Calculated properties

crystal	symmetry	system	functional	result
monoclinic C4Cl6	C2/m, #12	-	HSE06+D3	first-shell Cl bond distance (max.) 1.769 angstrom
triclinic C14H30Cl2N4O8	P1, #1	at p = 3 GPa	rVV10	first-shell Cl bond distance (max.) 1.497 angstrom; change in cell volume -10.50 %
Ce2O2Cl5	Cmmm	-2.25% biaxial strain in the (010) plane	DFT (r2SCAN)	first-shell Cl bond distance (max.) 3.494 angstrom; εzz (z normal to the (010) plane) 1.042 %
orthorhombic Cs4Ca2Cl4IBr3	Amm2, #38	-0.5% strain applied along the [010] axis	hybrid DFT (HSE06)	first-shell Cl bond distance (max.) 2.729 angstrom; average lateral strain 0.135 %
triclinic CuClI	P-1, #2	-	r²SCAN+D3(BJ)	first-shell Cl bond distance (max.) 2.310 angstrom
triclinic C10H8Cl2AgI2N2	P-1, #2	under biaxial strain of -3.6% in the (001) plane	r²SCAN+D3(BJ)	first-shell Cl bond distance (max.) 2.647 angstrom; εzz (z normal to the (001) plane) 2.425 %
monoclinic C6Cl2N2S4	P2_1/c, #14	under biaxial strain of +2.4% in the (001) plane	HSE06+D3	first-shell Cl bond distance (max.) 1.703 angstrom
monoclinic K4TlInCl6	C2/m, #12	under biaxial strain of +0.5% in the (010) plane	hybrid DFT (HSE06)	first-shell Cl bond distance (max.) 3.251 angstrom; εzz (z normal to the (010) plane) -0.432 %